* Be3Cu2Ni4Si3 (space group I4/mmm), H interstitial: r2SCAN meta-GGA binding energy of an extra hydrogen atom to the host lattice -1.36 eV, relaxation volume of one H interstitial 3.8 Å3, ΔM_tot of the cell on adding one H atom 0.00 Bohr magnetons
* Rb2KInSb2 (space group Ibam): r2SCAN meta-GGA mean atomic volume 41 Å3/atom
* Rb3Ca2SbO6 (space group C2/m): r2SCAN meta-GGA formation energy from the elements -2.2 eV per atom
* ZnLaSbO (space group P4/nmm): r2SCAN+rVV10 magnetization M 0.0 μ_B/atom
* Ni2FeB (space group Pnma): r2SCAN meta-GGA bulk modulus B0 225 GPa
* Co3FeSi4 (space group R3): r2SCAN meta-GGA largest atomic magnetic moment 0.97 Bohr magnetons, magnetization 0.00 T, unsigned degree of spin polarisation at EF 0.00 %, magnetic energy difference ΔE = E_other − EFM (lowest-energy other order) -9 meV per magnetic atom
* NaBaBi (space group P-62m): r2SCAN meta-GGA calculated band gap Eg 0.9 eV
* Zr6Pb3N4(0001) surface (space group P-6m2): r2SCAN meta-GGA E_vac − EF 4.7 eV
* Ir13O26(O2) (space group P2/m): r2SCAN meta-GGA bulk modulus B0 246 GPa
* RhBi3Ag20F32 (space group I-42m): r2SCAN meta-GGA formation energy from the elements -1.5 eV per atom
* Bi2Rh2Hf3 (space group I4/mmm): r2SCAN meta-GGA magnetization M 0.0 μ_B/atom
* NiIn6HfB8O24 (space group R-3): r2SCAN meta-GGA calculated band gap Eg 3.1 eV